Calculated properties

Al3GaO6 (space group R3), point defect Sn_Al (site 2 of 3), with 16.7% tin; DFT (PBEsol) (remark: doubtful); net magnetic moment of the simulation cell (spin only) 0.438 μ_B; maximum local spin moment 0.160 μ_B
tetragonal hafnium oxide, point defect V_O⁰, supercell of 24 atoms, under oxygen-rich conditions; DFT-LDA; defect formation energy 6.81 eV
GaN3Sc2(010) slab (space group Immm), slab thickness = 6.7 Å; revPBE; calculated minimum direct energy gap 1.078 eV
NNbO(110) slab (space group I4_1md), slab thickness = 7.0 Å; PET-MAD-S 1.6+D3(BJ) (machine-learned potential); surface energy γ 1.72 J/m^2
tantalum pentoxide (Ta2O5) (space group Cmmm), (110)-oriented surface, slab thickness = 11.1 Å; r2SCAN meta-GGA; conduction band minimum below the vacuum level 3.98 eV [experiment: Ta2O5 (phase not stated): electron affinity 3.3 eV]
MoS2Se2Ta (space group P3m1), point defect Te_Se (next to 3 Mo), 1 in every 8 substituted; rev-vdW-DF2; substitution energy E_sub 0.64 eV
AgCu6 (space group C2/m); EAM (force field); mean atomic volume 12.7 Å³/atom
AlAs2Ga (space group Cm); HSE06@PBE; calculated band gap E_g 1.89 eV
Al4Ga4NPSb6 (space group I-42m); DFT (PBEsol); calculated density 4.831 g/cm3; average nearest-neighbor distance 2.447 Å; a 5.856 Å; c lattice constant 23.30 Å; average nearest-neighbor distance around P (CN = 4) 2.568 Å; average nearest-neighbor distance around N (CN = 4) 2.070 Å
SbTeTh(100) slab (space group P4/nmm), slab thickness = 8.8 Å; r2SCAN meta-GGA; calculated minimum direct energy gap 0.610 eV
Ag2GeLa6S14Si (space group P3); HSE06@PBE; calculated band gap E_g 3.08 eV
ferroelectric lithium tantalate; DFT (PBE); calculated band gap E_g 3.71 eV [experiment: band gap 4.7 eV]
Al2SbAs (space group R3m); MACE-MPA-0 (machine-learned potential); mean atomic volume 26.4 Å³/atom
Fe2Li2PSb (space group P4mm); DFT (PBE) (remark: doubtful: the average over energy may be far from the value at the Fermi level itself, and can even change the other way); electronic density of states near the Fermi level (within about 0.4 eV) 0.574 states/eV per atom
PbCd5SeS4Te (space group Cm); DFT (PBE); ΔH_f -0.56 eV/atom
cobalt (Co), (110) film, ≈9-Å-thick layer; DFT (PBE); work function φ 4.45 eV